## ZnInGaO4 (space group R3m), Sc on Zn's site, ordered model, charge +1, no free-carrier scattering, 1e20 defects/cm³
HSE06 (partly with r2SCAN force constants) + T-matrix and Boltzmann transport results
remark: the same calculation in r2SCAN missed its lab check on dopants that give free carriers; the defect's scattering is probably a little low; the real, disordered material conducts heat much less well
mean phonon-defect scattering rate from the force-constant change alone (0.5 THz): 0.0024 ns⁻¹
mean phonon-defect scattering rate from the force-constant change alone (1 THz): 0.029 ns⁻¹
mean phonon-defect scattering rate from the force-constant change alone (1.5 THz): 0.16 ns⁻¹
mean phonon-defect scattering rate from the force-constant change alone (2 THz): 0.68 ns⁻¹
mean phonon-defect scattering rate from the force-constant change alone (3 THz): 21 ns⁻¹
mean phonon-defect scattering rate from the force-constant change alone (4 THz): 9.5 ns⁻¹

## the reaction MoO2I2* + Si* → MoO2I* + SiI* on Mo(110)
RPBE//rev-vdW-DF2 results
activation barrier from the separately adsorbed reactants: 1.18 eV

## H–Si bond cleavage in adsorbed SiH on Ru(0001), leaving H* and Si*
harmonic transition-state theory on RPBE//rev-vdW-DF2 results
log10 of the forward rate constant in s⁻¹ (200 °C): 11.5
log10 of the forward rate constant in s⁻¹ (300 °C): 11.8
log10 of the forward rate constant in s⁻¹ (400 °C): 12.0
log10 of the backward rate constant in s⁻¹ (300 °C, per site at unit coverages): 10.9

## polar orthorhombic (Pca21) HfO2, (011) film at +2% biaxial strain, lowest unconstrained path found for polarization reversal in 32 formula units
LDA results
remark: not checked against measurements
switching barrier: 25.5 meV per formula unit

## α-quartz silica (space group P3_221, #154), Cu(i)–B(Si) center, charge +1, spin 1/2, about C1 symmetry, nucleus: B with 4 O at 1.39 to 1.59 Å and 1 Cu at 2.53 Å, part of the defect, 2.53 Å from the atom with the most spin
r2SCAN on HSE06 geometries results
quadrupole coupling eQVzz/h of ¹¹B: -1.74 MHz
net spin on the atom (in its Voronoi cell): -0.003 electrons

## Ni_Al substitution at the CSL Σ9 (221)[1-10] symmetric tilt boundary in NiAl (CsCl structure), preferred site, one antisite in every 0.74 nm²
r²SCAN results
shortest Ni-Ni distance from the antisite atom: 2.35 Å
shortest Ni-Al distance from the antisite atom: 2.41 Å
Bader charge of the Ni antisite atom: -0.61 e
Voronoi volume of the Ni antisite atom: 12.2 Å³

## amorphous In-Ga-Zn oxide (In:Ga:Zn = 5:1:6), 6 Ga atoms, defect-free, quenched sample 3
r2SCAN with semicore states results
remark: such values missed their lab check; a learned potential made the glass
mean size of the quadrupole coupling C_Q of ⁷¹Ga (over all): 19.5 MHz
mean size of the quadrupole coupling C_Q of ⁷¹Ga (over the 5 bonded to 4 O): 20.6 MHz

## ZrSiO4 (space group I41/amd), vacancy of Si, in its lowest form at each charge
r²SCAN results
remark: a doubtful state; the supercell may bias an open shell's anisotropy; not checked against measurements
lowest principal value of the elastic dipole (positive if it expands the crystal) (charge -1, Fermi level at the valence band top): -3.5 eV
middle principal value of the elastic dipole (positive if it expands the crystal) (charge -1, Fermi level at the valence band top): 6.7 eV
highest principal value of the elastic dipole (positive if it expands the crystal) (charge -1, Fermi level at the valence band top): 12.1 eV

## zinc-blende indium phosphide (space group F-43m, #216), O(P), charge 0, spin 1/2, about Td symmetry, nucleus: P with 4 In at 2.56 Å, 7.23 Å from the atom with the most spin, mean of 12 alike, the higher in isotropic coupling's size of 2 such
HSE06 results
net spin on the atom (in its Voronoi cell): 0.001 electrons

## Si(111) with one H on each top Si atom, etch step Br2(g) → Br (on a further H) + Br (on a further Si), with the surface's Si-Si and Si-H parted, which frees HBr (the first reaction of Br2 near the Si-Si back bond of (*Si)2SiBr2; once the site has reacted with 1 HBr), A = 1.15 nm² per surface cell
rev-vdW-DF2//r2SCAN+rVV10 results
remark: r2SCAN+rVV10 missed its lab check on barriers; another bond may react more easily
activation barrier (from the adsorbed state): 0.72 eV
transition-state energy (relative to the separated reactants): 0.30 eV
reverse barrier: 0.40 eV
overall barrier (largest rise from any state to a later one): 0.72 eV

## zinc-blende Si0.5Ge0.5, Co(Si), atomically ordered alloy, global-minimum geometry for each charge state q
r²SCAN results
remark: not checked against measurements
isotropic principal value of the elastic dipole (positive if it expands the crystal) (charge -2, Fermi level at the valence band top): -0.3 eV

## a-In-Ga-O (cation ratio In:Ga = 2:1), O atom (bonded to 1 In and 2 Ga; 3.04 Å from the defect) at an O vacancy holding one H (charge +1; as H on metal; the missing O was bonded to 2 In and 1 Ga; nearest metals In at 1.9 Å, In at 2.1 Å, Ga at 2.6 Å, Ga at 3.1 Å and Ga at 3.3 Å)
LAK on r2SCAN geometries results
remark: such values missed their lab check; a learned potential made the glass
quadrupole coupling C_Q of ¹⁷O: 4.92 MHz

## C* on Ir(111) with 3.9 pre-adsorbed CH* per nm², lateral cell area: 1.03 nm²
rev-vdW-DF2 results
net Bader charge on the adsorbate: -0.46 e
work function change on adsorption: 0.04 eV
highest harmonic wavenumber of the adsorbate: 607 cm-1

## cobalt disilicide (space group Fm-3m, #225), isolated 3.07 nm thick (111) slab, 30-atomic-layer slab, Si-terminated on both sides, unrelaxed spacing of 0.77 Å to the subsurface Co layer, ordered N adlayer of 8.2 atoms/nm² on the top surface
RPBE on rescaled r2SCAN geometries results
remark: not checked against measurements
adsorption energy per N atom (against ½ N2, negative if bound, without zero-point energy): 1.50 eV

## SiCl4 adsorbed on amorphous Al2O3 with 7.2 OH per nm², coverage 0.90 per nm², intact
r2SCAN+rVV10 results
remark: one small patch, and a learned potential made the glass; the surface is metastable, as it has a lower form; a bond of the surface opens
net Bader charge on the adsorbate: -0.01 e
vacuum level shift on adsorption: 0.93 eV

## Hf(NH2)I4 on Hf/N-terminated HfN(100)
optB88-vdW//rev-vdW-DF2 results
remark: the same calculation in rev-vdW-DF2 missed its lab check; the program warned about an electronic state
formation energy (against Hf(s), HI(g), NH3(g) and H2(g)): -11.36 eV